r²SCAN gives a neutral Pd vacancy (next to 6 In and 3 Lu) in LuPdIn in P31m (27-atom cell) a near-Fermi-level density of states (DOS, window half-width ≈ 0.4 eV) of 0.532 states/eV per atom. GGA-PBE predicts that SnPb$_3$Te$_4$ in Pm-3m, no. 221 (remark: doubtful: the cell and its end members may not have kept one structure) has an energy relative to the composition-weighted average of SnTe and PbTe in their Fm-3m forms of 4.193 meV/atom. LDA gives a sheet of CrFeBr6 in R3 (1 layer) (remark: not the ground state) an EA of 6.26 eV. GGA-PBE predicts that K$_2$MgZnF$_6$ in Fm-3m, no. 225 has a transverse sound velocity v$_t$ of the polycrystalline aggregate of 3.259 km/s and a Debye temperature derived from elastic moduli of 451.9 K. GGA-PBE predicts that TiGe$_2$O$_6$ in C2, no. 5 has an ω$_{max}$(Γ) of the simulation cell of 903.5 cm-1 and an energy relative to the composition-weighted average of GeO$_2$ and TiO$_2$ in their P3221 forms of -2.801 meV/atom. LDA gives Sr$_4$NbSnTi$_2$O$_{12}$ in I4/mmm, no. 139 (remark: doubtful) a near-Fermi-level density of states (DOS, window half-width ≈ 0.4 eV) of 0.179 states/eV per atom. BLYP predicts that Na$_2$Mg$_2$SbP in Cm, no. 8 (remark: doubtful: it includes the strain energy of another functional's geometry) has an energy relative to the composition-weighted average of NaMgP and NaMgSb in their P63mc forms of 19.13 meV/atom. HSE06@PBE predicts that a nanosheet of BiSbSeTe$_2$ in C2/m, no. 12 (2 layers thick) has an EA of 4.32 eV.